r2SCAN+U and HSE06 predicts that MgFeCr<sub>4</sub>O<sub>8</sub> in Cm has a peak electromechanical coupling k² of the shear thickness mode of 0.7 %, a maximum e<sub>31</sub>,f of a clamped film of 0.29 C m⁻² and a largest energy harvesting figure of merit e<sub>31</sub>,f²/ε of 0.87 GPa.
r²SCAN predicts that BaGeTeO6 in P-6c2 has a peak electromechanical coupling k² of the shear thickness mode of 0.2 %, a maximum e<sub>31</sub>,f of a clamped film of 0.13 C m⁻² and a largest energy harvesting figure of merit e<sub>31</sub>,f²/ε of 0.2 GPa.
r²SCAN gives Ba3Pb2(BO3)3Br in C2221 a peak electromechanical coupling k² of the shear thickness mode of 0.5 %, a maximum e<sub>31</sub>,f of a clamped film of 0.18 C m⁻² and a largest energy harvesting figure of merit e<sub>31</sub>,f²/ε of 0.26 GPa.
r²SCAN gives MgCdS<sub>2</sub> in P-4m2 a peak electromechanical coupling k² of the shear thickness mode of 4.8 %, a maximum e<sub>31</sub>,f of a clamped film of 0.33 C m⁻² and a largest energy harvesting figure of merit e<sub>31</sub>,f²/ε of 1.6 GPa.
r²SCAN gives NdGa3(BO3)4 in R32 a peak electromechanical coupling k² of the shear thickness mode of 13.3 %, a maximum e<sub>31</sub>,f of a clamped film of 1.72 C m⁻² and a largest energy harvesting figure of merit e<sub>31</sub>,f²/ε of 29.6 GPa.
r2SCAN+U and HSE06 predicts that Ti<sub>2</sub>VO<sub>4</sub> in Fdd2 has a peak electromechanical coupling k² of the shear thickness mode of 0.1 %, a maximum e<sub>31</sub>,f of a clamped film of 0.07 C m⁻² and a largest energy harvesting figure of merit e<sub>31</sub>,f²/ε of 0.03 GPa.
r2SCAN+U and HSE06 predicts that ordered inverse spinel Mg<sub>2</sub>MnO<sub>4</sub> has a peak electromechanical coupling k² of the shear thickness mode of 0.0 %, a maximum e<sub>31</sub>,f of a clamped film of 0.03 C m⁻² and a largest energy harvesting figure of merit e<sub>31</sub>,f²/ε of 0.01 GPa.
r²SCAN predicts that Sn<sub>2</sub>ClF<sub>3</sub> in P2<sub>1</sub>3 has a peak electromechanical coupling k² of the shear thickness mode of 4.8 %, a maximum e<sub>31</sub>,f of a clamped film of 0.42 C m⁻² and a largest energy harvesting figure of merit e<sub>31</sub>,f²/ε of 0.59 GPa.
r2SCAN+rVV10 and r2SCAN gives BaSrMgSbAs in Cmc21 a peak electromechanical coupling k² of the shear thickness mode of 8.2 %, a maximum e<sub>31</sub>,f of a clamped film of 0.55 C m⁻² and a largest energy harvesting figure of merit e<sub>31</sub>,f²/ε of 2.2 GPa.
r²SCAN predicts that CuInSiS<sub>4</sub> in I-4 has a peak electromechanical coupling k² of the shear thickness mode of 2.7 %, a maximum e<sub>31</sub>,f of a clamped film of 0.35 C m⁻² and a largest energy harvesting figure of merit e<sub>31</sub>,f²/ε of 1.4 GPa.
r2SCAN+rVV10 and HSE06 predicts that Mg<sub>4</sub>MnSe<sub>5</sub> in Cm has a peak electromechanical coupling k² of the shear thickness mode of 3.4 %, a maximum e<sub>31</sub>,f of a clamped film of 0.24 C m⁻² and a largest energy harvesting figure of merit e<sub>31</sub>,f²/ε of 0.94 GPa.
r2SCAN+U and HSE06 gives SrLaFeSnO<sub>6</sub> in Pc a peak electromechanical coupling k² of the shear thickness mode of 0.3 %, a maximum e<sub>31</sub>,f of a clamped film of 0.32 C m⁻² and a largest energy harvesting figure of merit e<sub>31</sub>,f²/ε of 0.52 GPa.